Crystal  Case  Functional  Remark  Cl-Si distance in the transition state (breaking bond) [Å]  Magnitude of the transition state's imaginary frequency (rigid slab) [cm-1]  Net Bader charge on the adsorbate in the transition state [e]  Zero-point correction to the forward barrier [eV]
elementary step SiCl4* → SiCl3* + Cl* on CoSi2(111) (Si termination) with PF3 pre-adsorbed at 1.8 per nm²  slab area 1.12 × 10⁻¹⁴ cm² per cell  rev-vdW-DF2  -  2.32  127  -0.34  -0.03
SiCl4* dissociation to SiCl3* + Cl* on the Co/Si termination of CoSi(100), EtCp-precovered at 1.9 nm⁻²  slab area 1.56 × 10⁻¹⁴ cm² per cell  rev-vdW-DF2  DFT didn't follow the whole path  2.19  135  -0.32  -0.04